DFT results

crystal	space group	system	theory	remark	result
YInS2 (yttrium indium sulfide)	R3m	n-type carriers	HSE06 + SOC	-	thermoelectric power (TEP) at 300 K with doping of 1e+18 per cubic centimetre -570 μV/K; thermoelectric power (TEP) at 300 K with doping of 1e+19 per cubic centimetre -374 μV/K; thermoelectric power (TEP) at 300 K with doping of 1e+20 per cubic centimetre -200 μV/K; thermoelectric power (TEP) at 300 K with doping of 1e+21 per cubic centimetre -98 μV/K
Ba2Lu2O5 (barium lutetium oxide)	Ima2	n-type carriers	r²SCAN + SOC	-	thermoelectric power (TEP) at 300 K with doping of 1e+18 per cubic centimetre -414 μV/K; thermoelectric power (TEP) at 300 K with doping of 1e+19 per cubic centimetre -223 μV/K; thermoelectric power (TEP) at 300 K with doping of 1e+20 per cubic centimetre -75 μV/K; thermoelectric power (TEP) at 300 K with doping of 1e+21 per cubic centimetre -17 μV/K
ordered Hg0.25Zn0.75S	P-43m	hole transport	r²SCAN + SOC	-	thermoelectric power (TEP) at 300 K with doping of 1e+18 per cubic centimetre 609 μV/K; thermoelectric power (TEP) at 300 K with doping of 1e+19 per cubic centimetre 412 μV/K; thermoelectric power (TEP) at 300 K with doping of 1e+20 per cubic centimetre 225 μV/K; thermoelectric power (TEP) at 300 K with doping of 1e+21 per cubic centimetre 75 μV/K
CdIn4As4Se	R3m	hole transport	HSE06 + SOC	-	thermoelectric power (TEP) at 300 K with doping of 1e+18 per cubic centimetre 354 μV/K; thermoelectric power (TEP) at 300 K with doping of 1e+19 per cubic centimetre 170 μV/K; thermoelectric power (TEP) at 300 K with doping of 1e+20 per cubic centimetre 66 μV/K; thermoelectric power (TEP) at 300 K with doping of 1e+21 per cubic centimetre 36 μV/K
strontium monoaluminate	C2	hole transport	HSE06 + SOC	The holes are so heavy that they may hop rather than move in bands, which the calculation assumes	thermoelectric power (TEP) at 300 K with doping of 1e+18 per cubic centimetre 794 μV/K; thermoelectric power (TEP) at 300 K with doping of 1e+19 per cubic centimetre 596 μV/K; thermoelectric power (TEP) at 300 K with doping of 1e+20 per cubic centimetre 397 μV/K; thermoelectric power (TEP) at 300 K with doping of 1e+21 per cubic centimetre 198 μV/K
Sr2PN3	Cmce	hole transport	HSE06 + SOC	-	thermoelectric power (TEP) at 300 K with doping of 1e+18 per cubic centimetre 532 μV/K; thermoelectric power (TEP) at 300 K with doping of 1e+19 per cubic centimetre 336 μV/K; thermoelectric power (TEP) at 300 K with doping of 1e+20 per cubic centimetre 161 μV/K; thermoelectric power (TEP) at 300 K with doping of 1e+21 per cubic centimetre 59 μV/K
monoclinic yttrium oxytungstate	-	n-type carriers	r²SCAN + SOC	The electrons are so heavy that they may hop rather than move in bands, which the calculation assumes	thermoelectric power (TEP) at 300 K with doping of 1e+18 per cubic centimetre -764 μV/K; thermoelectric power (TEP) at 300 K with doping of 1e+19 per cubic centimetre -565 μV/K; thermoelectric power (TEP) at 300 K with doping of 1e+20 per cubic centimetre -367 μV/K; thermoelectric power (TEP) at 300 K with doping of 1e+21 per cubic centimetre -170 μV/K
La2SnS5 (lanthanum tin sulfide)	Pbam	n-type carriers	r²SCAN + SOC	The undoped crystal's own electrons and holes change the coefficient by 10 μV/K or more up to 10¹⁹ per cm³ at 600 K and up to 10¹⁹ at 900 K, and the second set's often at heavier doping and lower temperature too. Those values hang on the gap, and on giving electrons and holes the same relaxation time. r2SCAN usually makes a gap too narrow. HSE06 gives these bands a gap of 0.60 eV	thermoelectric power (TEP) at 300 K with doping of 1e+18 per cubic centimetre -273 μV/K; thermoelectric power (TEP) at 300 K with doping of 1e+19 per cubic centimetre -118 μV/K; thermoelectric power (TEP) at 300 K with doping of 1e+20 per cubic centimetre -40 μV/K